Q: What does PET-MAD-S 1.6 (machine-learned potential) give for Se substituting for P (site 4 of 4) in Al3P2As (P3m1) (1 in 16)?
A: The substitution energy is -0.2 eV.

Q: What does PBE+D3 give for a neutral vacancy on the C sublattice (site 2 of 2) in ordered Ge$_{0.5}$Si$_{2.5}$C (Pmm2) (32-atom simulation cell)?
A: The electronic DOS in a window of about ±0.4 eV centered on the Fermi energy is 0.158 states/eV per atom.

Task: estimate the HSE06 hybrid DFT result for a (110) surface slab of indium arsenide (~11 Å thick).
Answer: theoretical energy band gap 1.3 eV

In experiments on GaAs (zincblende, F-43m), the work function is 4.7 eV (300 K).
Task: estimate the DFT (PBEsol) result for the (0001) gallium arsenide surface (R-3m) (20.0-Å-thick slab).
Answer: vacuum work function 4.3 eV

Q: What does BLYP give for Ge substituting for Al (next to 6 Al, 4 Cu and 4 Ru) in Ru2Cu3Al5 (C2/m) (10% Ge)?
A: The electronic DOS in a window of about ±0.4 eV centered on the Fermi energy is 0.302 states/eV per atom.

Q: What does HSE06@PBE give for the (11-20) SrHfCO surface (R3m) (5.2-Å-thick slab)?
A: The E$_{vac}$ − E$_{VBM}$ is 3.2 eV.

Q: What does HSE06 hybrid DFT give for a Zr dopant on a Ti site (site 2 of 2) in Ti$_{2}$NbVO$_{8}$ (P1) (substituted fraction x = 1/6)?
A: The theoretical largest energy gap near the Fermi level is 2.015 eV, the theoretical HOMO-LUMO gap is 1.154 eV and the largest on-site spin moment is 1.369 μB.

In the lab, BaPd2As2 (P4/mmm) shows a = 4.346, c = 5.758 Å (CeMg2Si2 type).
Task: estimate the r2SCAN meta-GGA result for BaPd2As2 (P4/mmm).
Answer: a 4.375 Å, unit cell dimension c 5.817 Å, mass density 7.457 g/cm3, average nearest-neighbor distance ⟨d$_{NN}$⟩ 2.741 Å and mean interatomic distance between barium and its 16 nearest neighbouring atoms 3.557 Å

Q: What does DFT (PBE) give for a Cr dopant on a W site in a sheet of WSSe (14.3% Cr doping) (remark: doubtful)?
A: The electron affinity χ is 3.6 eV.

Q: What does vdW-DF give for a Pb dopant on a Ga site in zincblende gallium phosphide (F-43m) (substituted fraction x = 1/16)?
A: The total spin magnetic moment of the cell is 0.925 μB and the largest on-site spin moment is 0.136 μB.

Task: estimate the PET-MAD-S 1.6 (machine-learned potential) result for TaRe$_{2}$ (I4/mmm).
Answer: ΔE$_{f}$ -0.2 eV atom⁻¹

Q: What does optB86b-vdW give for CeNi$_{2}$SiGe (I4mm)?
A: The theoretical energy band gap is 0.0 eV.